Ba2MgS2Br2 in I4/mmm, #139, +2% (100) biaxial strain by r2SCANh -> calculated VBM–CBM gap 3.45 eV
CsK2Cu3As2 in R-3m, at 4 GPa by B3LYP -> calculated VBM–CBM gap 2.38 eV
Al6N5P in P31m, #157 by r2SCAN0 -> calculated VBM–CBM gap 5.46 eV
NaAgSe in Cmme, #67 by PBEsol -> calculated VBM–CBM gap 1.80 eV
SrMgPtGe2 in I-4m2, #119, +2.25% (001) biaxial strain, out-of-plane dimension fixed by HSE06 -> calculated VBM–CBM gap 0.00 eV
Ag2YBiTe4 in P2/m, #10, using the Na2YBiTe4 cell parameters by GW (G0W0@r2SCAN) -> calculated VBM–CBM gap 0.45 eV
3C-SiC in F-43m, #216, shear strain of +1.5% between the [110] and [001] directions by HSE06 -> calculated VBM–CBM gap 2.29 eV [expt.: unstrained SiC (3C, F-43m): band gap = 2.36 eV (298 K)]
Sc2Ti2O7 in C2/m, #12, using the Sc2Si2O7 cell parameters by evGW0@PBEsol -> calculated VBM–CBM gap 6.25 eV
Ga4P2BiSb in P-4m2 by r2SCAN+rVV10 -> calculated VBM–CBM gap 0.00 eV
SrCaPt2Ga in C2 by r2SCAN -> calculated VBM–CBM gap 0.00 eV
WSi in P2_13, #198 by HSE12s -> calculated VBM–CBM gap 0.00 eV
NaAgLiSb in P63mc, -1% biaxial strain in the (0001) plane by HSE06 -> calculated VBM–CBM gap 0.32 eV
InGa3AlN5 in R3m, #160, +0.8% (0001) biaxial strain by HISS -> calculated VBM–CBM gap 2.86 eV
Pt4AgCu5 in Pmmm by PBEsol -> calculated VBM–CBM gap 0.00 eV
Al5PAsSb3 in Imm2, at 2 GPa by DSH -> calculated VBM–CBM gap 1.70 eV
Ti2TaW5 in C2/m, #12, +4.5% (001) biaxial strain by LDA -> calculated VBM–CBM gap 0.00 eV